With r2SCAN+U+rVV10 shifted to the HSE06 gap, we obtain for V3TeI4Br3 (P1) a refractive index in the long-wavelength limit of 2.54, an ε_inf of 6.47, a real refractive index (589 nm) of 2.71, a static electronic birefringence of 0.328, a Δn(589 nm) of 0.940 and a photon energy hν at the 1 per micron onset of direct absorption of 1.58 eV.
Calculations on RbCrSnSe4 (Pm, monoclinic) with r2SCAN+rVV10 shifted to the HSE06 gap yield a refractive index in the long-wavelength limit of 2.67, an ε_inf of 7.12, a real refractive index (589 nm) of 2.98, a static electronic birefringence of 0.396, a Δn(589 nm) of 0.479 and a photon energy hν at the 1 per micron onset of direct absorption of 1.58 eV.
With r2SCAN shifted to the HSE06 gap, we obtain for Li2(OH)At (Pnma, orthorhombic) a refractive index in the long-wavelength limit of 1.77, an ε_inf of 3.13, a real refractive index (589 nm) of 1.82, a static electronic birefringence of 0.058, a Δn(589 nm) of 0.061 and a V_d of 23.
Calculations on KZn4As3 (R-3m, rhombohedral) with r2SCAN shifted to the HSE06 gap yield a refractive index in the long-wavelength limit of 3.32, an ε_inf of 11.0, a real refractive index (589 nm) of 4.08, a static electronic birefringence of 0.300, a Δn(589 nm) of 0.380 and a photon energy hν at the 1 per micron onset of direct absorption of 1.52 eV.